We ran HSE on CrCdInF6 in P312 (remark: without LO-TO splitting) and found that its maximum zone-center phonon frequency (no LO-TO splitting) is 510 cm-1.
When ordered In<sub>0.8</sub>Al<sub>0.2</sub>P<sub>0.8</sub>As<sub>0.2</sub> in Imm2, #44 (ε<sub>biax</sub> = +3% in the (010) plane, all other strains zero) is calculated with r2SCAN+D3(BJ), the strain energy per atom is 22.50 meV per atom and the average in-plane stress (σ<sub>xx</sub> + σ<sub>yy</sub>)/2 (tensile > 0) is 4.548 GPa.
When Ga<sub>2</sub>InAs<sub>3</sub> in Imm2, #44 is calculated with PET-OMat-S (machine-learned potential), the directionally averaged lattice thermal conductivity κ<sub>L</sub> at 300 K is 14.91 W/(m K) and the mean phonon thermal conductivity κ<sub>ph</sub> at 300 K, excluding phonon-isotope scattering is 15.00 W/(m K).
When AuTiCl<sub>6</sub> in P-1, #2 is calculated with PBEsol+SOC, the magnetic moment per atom is 0.06 Bohr magnetons per atom.
We ran HSE on ordered InP<sub>0.25</sub>As<sub>0.75</sub> in P-4m2, #115 and found that its theoretical band gap E<sub>g</sub> is 0.63 eV.
We ran optB86b-vdW on ordered In<sub>0.25</sub>Ga<sub>0.75</sub>Te<sub>0.75</sub>S<sub>0.25</sub> in P3m1, #156 (under 1 GPa pressure) and found that its theoretical smallest valence-to-conduction band gap at the same k-point is 0.493 eV.
We ran GGA-PBEsol on PtBaP in P-6m2, #187 and found that its atomic volume is 23.5 Å³ per atom.
We ran PBEsol+SOC on AuPtCuMn in Pmmm, #47 and found that its density of states N(E) averaged over approximately E<sub>F</sub> ± 0.4 eV is 0.303 states/eV per atom, its largest single-site spin moment (m<sub>max</sub>) is 3.883 μ_B and its maximum on-site orbital magnetic moment (absolute value) is 0.022 μ_B.